| formula | symmetry | functional | result |
|---|---|---|---|
| PrZn3P3 | P63/mmc | r²SCAN shifted to the HSE06 gap | ordinary refractive index at 589 nm 4.26; RI at 589 nm (along c) 4.68 |
| tetragonal LaAgCdF$_{6}$ | #102 | r2SCAN meta-GGA | convex hull distance ΔE<sub>hull</sub> 136 meV/atom; cohesive energy 4.42 eV per atom; calculated density 4.96 g/cm³ |
| Ag2InF5 | Pnma | r2SCAN meta-GGA | b-axis hole effective mass 3.2 mₑ; hole mass along the a-axis 29 mₑ |
| cubic Laves phase Al<sub>2</sub>Lu | Fd-3m, no. 227 | r2SCAN meta-GGA | real permittivity ε′ at 633 nm 2.7; optical dielectric constant (imaginary part, 633 nm) 42 |
| Al<sub>3</sub>Y | P6<sub>3</sub>/mmc, no. 194 | r2SCAN meta-GGA | volume-specific absorption cross-section σ<sub>abs</sub>/V of a small sphere in H₂O (400–700 nm) 10 μm²/μm³; volume-specific absorption cross-section σ<sub>abs</sub>/V of a small sphere in H₂O (700–1350 nm) 3.9 μm²/μm³ |
| IrPdRh<sub>6</sub> | P4/mmm, no. 123 | r2SCAN meta-GGA | volume per atom 13.9 Å³/atom |
| Cu<sub>3</sub>PdZn | C2/m, no. 12 | r2SCAN meta-GGA | colour parameter L* 86; a* coordinate in CIELAB color space 1; b* value 9; C* 9 |
| BO<sub>5</sub>SiY | P3<sub>1</sub>, no. 144 | r²SCAN shifted to the HSE06 gap | direct optical absorption onset E<sub>onset</sub> at 1 μm⁻¹ 7.65 eV; calculated absorption onset relative to the band gap 0.45 eV; direct optical absorption onset E<sub>onset</sub> at 10 μm⁻¹ 7.99 eV; direct optical absorption coefficient α at λ = 589 nm 0.00 per μm; ideal solar cell efficiency η (thickness L = 0.5 μm, direct absorption) 0.0 % |